Simulation summary

Compound; Space group; System; Theory; Remark; Result; measured
CoPt2; I41/amd; (110) surface, 8.0 Å film; r2SCAN meta-GGA; -; work function Φ 4.82 eV; -
tetragonal perovskite strontium hafnate; -; C incorporated on the O sublattice (6-fold site), 1 in 18; HSE06 hybrid DFT; doubtful; calculated largest gap near E_F 1.818 eV; undoped SrHfO3 (cubic perovskite, Pm-3m): band gap 6.1 eV